- a-InGaZnO$_{4}$ (cooling rate 270 K/ps), O atom (bonded to 1 In, 1 Ga and 1 Zn; 3.38 Å from the defect) at an O vacancy (charge 0; the missing O was bonded to 2 In, 1 Ga and 1 Zn; nearest metals Ga at 1.5 Å, Zn at 2.2 Å, In at 2.3 Å, In at 2.8 Å and Ga at 3.3 Å): r²SCAN (remark: such values missed their lab check; a learned potential made the glass) quadrupole coupling C_Q of ¹⁷O 5.24 MHz, field-gradient asymmetry η 0.39
- amorphous Ga-Zn oxide (Ga:Zn = 2:1), O atom (bonded to 2 Ga and 1 Zn; 3.42 Å from the defect) at an O vacancy holding one H (charge -1; as H on metal; the missing O was bonded to 2 Ga and 1 Zn; nearest metals Ga at 1.4 Å, Zn at 1.5 Å, Ga at 2.1 Å, Zn at 3.1 Å and Ga at 3.3 Å): r²SCAN (remark: such values missed their lab check; a learned potential made the glass; metals trap two of the electrons, and in HSE06 such forms are almost never as stable as charge +1) quadrupole coupling C_Q of ¹⁷O 5.48 MHz, field-gradient asymmetry η 0.73
- amorphous 1:1:2 indium-gallium-zinc oxide, O atom (bonded to 1 Ga and 2 Zn; 3.81 Å from the defect) at interstitial H (charge +1; as a hydroxyl; nearest metals Ga at 2.4 Å, Zn at 2.6 Å, Zn at 2.8 Å, Ga at 2.8 Å and In at 3.0 Å): HSE06 on r2SCAN geometries (remark: such values missed their lab check; a learned potential made the glass) quadrupole coupling C_Q of ¹⁷O 6.37 MHz
- amorphous indium gallium oxide with an atomic In:Ga ratio of 1:2, O atom (bonded to 3 Ga at 1.86 to 1.95 Å), melt-quench model no. 1, without defects: HSE06 on r2SCAN geometries (remark: such values missed their lab check; a learned potential made the glass) quadrupole coupling C_Q of ¹⁷O 4.51 MHz
- amorphous In-Ga oxide (In:Ga = 1:1), O atom (bonded to 2 In and 1 Ga; 3.77 Å from the defect) at an O vacancy (charge +2; the missing O was bonded to 3 In and 1 Ga; nearest metals In at 2.2 Å, Ga at 2.3 Å, In at 2.5 Å, In at 2.6 Å and Ga at 3.8 Å): HSE06 on r2SCAN geometries (remark: such values missed their lab check; a learned potential made the glass) quadrupole coupling C_Q of ¹⁷O -3.13 MHz
- amorphous 4:1:1 indium-gallium-zinc oxide, O atom (bonded to 2 In and 1 Ga; 2.61 Å from the defect) at an O vacancy holding two H (charge 0; as two H on metals; the missing O was bonded to 3 In and 1 Ga; nearest metals In at 2.2 Å, In at 2.2 Å, In at 2.2 Å, Ga at 2.3 Å and In at 3.1 Å): LAK on r2SCAN geometries (remark: such values missed their lab check; a learned potential made the glass) quadrupole coupling C_Q of ¹⁷O 4.48 MHz
- amorphous 1:3:6 indium-gallium-zinc oxide, O atom (bonded to 1 In and 3 Zn; 3.87 Å from the defect) at interstitial H (charge +1; as a hydroxyl; nearest metals Zn at 2.2 Å, Zn at 2.4 Å, Zn at 2.4 Å, Ga at 2.6 Å and Zn at 2.8 Å): HSE06 on r2SCAN geometries (remark: such values missed their lab check; a learned potential made the glass; includes a lasting rearrangement of the glass) quadrupole coupling C_Q of ¹⁷O 2.86 MHz
- amorphous 1:1:4 indium-gallium-zinc oxide, O atom (bonded to 2 In and 2 Zn at 1.96 to 2.20 Å), melt-quench model no. 3, without defects: LAK on r2SCAN geometries (remark: such values missed their lab check; a learned potential made the glass) quadrupole coupling C_Q of ¹⁷O -2.45 MHz
- amorphous 2:1:1 indium-gallium-zinc oxide, O atom (bonded to 1 In and 3 Zn; 1.99 Å from the defect) at interstitial H (charge -1; as a hydroxyl; nearest metals In at 2.6 Å, Zn at 2.6 Å, In at 2.6 Å, In at 2.6 Å and Zn at 2.7 Å): LAK on r2SCAN geometries (remark: such values missed their lab check; a learned potential made the glass; it may ionize in a larger cell; metals trap two of the electrons, and in HSE06 such forms are almost never as stable as charge +1) quadrupole coupling C_Q of ¹⁷O -2.33 MHz
- amorphous 2:1:3 indium-gallium-zinc oxide, O atom (bonded to 2 In, 1 Ga and 1 Zn at 1.94 to 2.24 Å), melt-quench model no. 2, without defects: r²SCAN (remark: such values missed their lab check; a learned potential made the glass) quadrupole coupling C_Q of ¹⁷O 2.61 MHz, field-gradient asymmetry η 0.47
- amorphous indium zinc oxide with an atomic In:Zn ratio of 1:1, O atom (bonded to 3 In and 1 Zn at 2.12 to 2.32 Å), melt-quench model no. 4, without defects: r2SCAN with semicore states (remark: such values missed their lab check; a learned potential made the glass) quadrupole coupling C_Q of ¹⁷O 2.98 MHz
- amorphous In-Ga-Zn oxide (In:Ga:Zn = 3:1:2), O atom (bonded to 3 In and 1 Zn at 1.99 to 2.39 Å), defect-free, quenched sample 6: r²SCAN (remark: such values missed their lab check; a learned potential made the glass) quadrupole coupling C_Q of ¹⁷O -1.71 MHz, field-gradient asymmetry η 0.69
- amorphous In$_{2}$O$_{3}$, O atom (bonded to 4 In; to 3 In without the defect; 3.33 Å from the defect) at an O vacancy (charge 0; the missing O was bonded to 3 In; nearest metals In at 1.8 Å, In at 1.8 Å, In at 2.5 Å, In at 3.4 Å and In at 3.7 Å): LAK on r2SCAN geometries (remark: such values missed their lab check; a learned potential made the glass) quadrupole coupling C_Q of ¹⁷O 3.30 MHz
- amorphous 2:1:2 indium-gallium-zinc oxide, O atom (bonded to 2 Ga and 2 Zn; 2.81 Å from the defect) at an O vacancy (charge +2; the missing O was bonded to 1 In and 2 Ga; nearest metals Ga at 2.6 Å, In at 2.7 Å, Ga at 2.8 Å, Zn at 3.3 Å and Ga at 3.3 Å): r²SCAN (remark: such values missed their lab check; a learned potential made the glass) quadrupole coupling C_Q of ¹⁷O -2.49 MHz, field-gradient asymmetry η 0.88